DFT results

DFT (r2SCAN) predicts that the (11-20) surface plane of breithauptite (NiSb) (P6_3/mmc) (film 7.8 angstroms in thickness) has a surface energy of 1.03 J/m². DFT (PBE) predicts that the (010) surface plane of orthorhombic HfTiVN3 (Imm2) (film 4.4 angstroms in thickness) has a surface energy of 1.22 J/m².